Calculated properties

- CoGeHf6Sb (P-6, hexagonal): r²SCAN shear modulus 75 GPa, Young's modulus 190 GPa
- Fm-3m LaS(100) on P63/mmc Zr(0001): r2SCAN+rVV10 work of separation 1.87 J/m², shortest distance across 2.66 Å, contact potential -2.41 eV
- BeCo3Re2Ti4 (P4/mmm, tetragonal): r²SCAN net moment 0.00 μB per atom
- cubic C(111) contacted by hexagonal Pd2Si(0001): r2SCAN+rVV10 with HSE06 band edges (remark: this method failed a lab check: a barrier's change between two metals on one substrate) electron barrier 4.18 eV, hole barrier 1.13 eV
- hexagonal CdSe(10-10) on a hexagonal CdS(10-10) substrate: r2SCAN+rVV10 with HSE06 band edges valence offset (film less substrate) 0.621 eV, conduction offset (film less substrate) -0.113 eV
- cubic ZnS(110) contacted by cubic YZn(100), fit 2: r2SCAN+rVV10 with HSE06 band edges (remark: this method failed a lab check: a barrier's change between two metals on one substrate) electron barrier 0.958 eV, hole barrier 2.45 eV
- In5Mg3N5S5Zn2 (Pmc2_1, orthorhombic): r²SCAN shear modulus 38 GPa, Young's modulus 100 GPa
- cubic Ar(110) on an orthorhombic Bi2SiO5(100) substrate: r2SCAN+rVV10 with HSE06 band edges valence offset (film less substrate) -2.87 eV, conduction offset (film less substrate) 3.80 eV